Crystal & Method & Shortest N-N distance [Å] & Shortest N-Ti distance [Å] & Shortest Ti-Ti distance [Å] \\
\hline
Σ3 (771)/(113)[1-10] asymmetric tilt grain boundary in rock-salt TiN & r²SCAN & 2.57 & 1.97 & 2.88 \\